First-principles data

Cd₂SnGeO₆ (R3) | GGA-PBEsol | electron effective mass: 0.15 m_e
LaNbO4 (I41/a), +1.5% shear strain between [110] and [001] | GGA-PBE (remark: doubtful) | electron effective mass: 3.34 m_e
Ba₂LaNbO₆ (C2/m), (001)-plane biaxial strain: -1.2% | GGA-PBEsol | electron effective mass: 0.78 m_e
ordered Mg₃P₀.₅As₁.₅ (R3̄m) | r²SCAN | electron effective mass: 0.30 m_e
B6O (R-3m), -4.5% uniaxial strain along [0001] | r²SCAN | electron effective mass: 0.33 m_e
ordered Ge₁.₅Si₁.₅N₄ (C2), (010)-plane biaxial strain: -1% | DFT-LDA | electron effective mass: 0.42 m_e
BaAl₂HfO₆ (P4/mmm), under 2.5 GPa pressure | revTPSS | electron effective mass: 0.52 m_e
ZnSiS₃ (Cc), -1.5% uniaxial deformation along [001] | GGA-PBEsol | electron effective mass: 0.49 m_e
ordered Sn₀.₅Ge₀.₅Se (Pmn2₁), (010)-plane biaxial strain: +0.8% | WC | electron effective mass: 0.29 m_e
Ba₃HfZr₂O₉ (Cmmm) | GGA-PBE | electron effective mass: 0.47 m_e
pyrite-type stannic oxide (Pa3̄), (111)-plane biaxial strain: -1% | GGA-PBE | electron effective mass: 0.12 m_e [expt.: unstrained SnO2 (P42/mnm): electron mass = 0.3 m_e (density-of-states)]
NaCu₃O₂ (R3̄m) | GGA-PBEsol (remark: doubtful) | electron effective mass: 3.11 m_e
MgZnGe₂O₆ (R3) | GGA-PBE | electron effective mass: 0.28 m_e
TaSbO₅ (I4mm), under 4 GPa pressure | r²SCAN | electron effective mass: 1.24 m_e
TaNbO5 (Pmc21), +1.5% biaxial strain in the (010) plane | GGA-PBE (remark: doubtful) | electron effective mass: 1.10 m_e
La4S3Te3 (R3m) | r2SCAN+rVV10 | electron effective mass: 0.85 m_e